Calculated properties

| formula | symmetry | theory | heat of formation [eV/atom] |
|---|---|---|---|
| Cr2Pt4Si | I4/mmm | r²SCAN | -0.48 |
| LiAl2SiB6O13(OH)3 | Cm | r²SCAN | -2.43 |
| RuNb2O7 | C2/m | r2SCAN+rVV10 | -2.32 |
| AuCr2SbO4 | P1 | r2SCAN+U+rVV10 | -1.57 |
| Cr2Si5O12 | P-1 | r2SCAN+U | -2.77 |
| MgZrO3 | R3c | r2SCAN+U | -3.48 |
| ZnPdV2O6 | P1 | r2SCAN+U | -1.86 |
| TiOs3O8 | P2 | GGA-PBEsol | -1.49 |
| MnGeS3 | C2 | r2SCAN+rVV10 | -0.58 |
| SrWBS5 | Cmme | r²SCAN | -0.82 |
| La3Cu2GaO9 | P-3c1 | r2SCAN+U | -2.51 |
| ZrRuP2 | Cmcm | r2SCAN+rVV10 | -0.85 |
| Au2ScRuO6 | Cmmm | r²SCAN | -1.23 |
| BaNi2SiO6 | P21/m | r2SCAN+U | -2.11 |
| LiScGeS4 | Pnma | r2SCAN+rVV10 | -1.31 |
| InWN3 | R-3m | r²SCAN | -0.19 |